Simulation summary

| compound | symmetry | theory | N(E) within ~0.2 eV of E_F [states/eV per atom] | spin polarization near E_F [%] | maximum local spin moment [Bohr magnetons] |
|---|---|---|---|---|---|
| CrAg8 | I4/mmm, #139 | MN15-L | 0.260 | -8.35 | 4.226 |